Simulation summary

| Compound | System | Functional | Remark | Cl 2p3/2 binding energy shift relative to Cl bonded to Ti in gas-phase TiCl4 (work function of the adsorbate-free surface added) [eV] |
|---|---|---|---|---|
| clean Ta(110) | Cl atom (in Cl2Ti; bonded to Ti, and to 2 Ta of the surface; one of 2 alike) of the adsorbed product of the step TiCl3* → TiCl2* + Cl* (earlier: TiCl4 dissociates at its bond to Cl), 0.81 nm⁻² coverage | PBEsol ΔSCF on r2SCAN+rVV10 geometries | not checked against measurements; may be in another magnetic state; the product may have lower forms | -1.44 |